Calculated properties

crystal & case & method & remark & initial-state O 1s core-level shift (CLS) from the mean O binding energy in the defect-free film [eV] & ΔEB(O 1s, initial state) with respect to the same site in the defect-free cell [eV] \\
\hline
amorphous phase of InGaZnO4 (270 K/ps quench) & O atom (neighbours Ga at 1.87 Å (which has 4 O), In at 2.07 Å (5 O), In at 2.14 Å (5 O); 2.31 Å from the defect) at an O vacancy holding one H (charge +1; as H on metal; the missing O was bonded to 2 In and 1 Ga; nearest metals Ga at 1.9 Å, In at 2.1 Å, In at 2.5 Å, Ga at 3.5 Å and In at 3.5 Å) & r²SCAN & not checked against measurements; a learned potential made the glass; without the cell's charged background, about 0.2 eV higher per unit of positive charge; with the core hole its sign may differ & 0.58 & 0.37 \\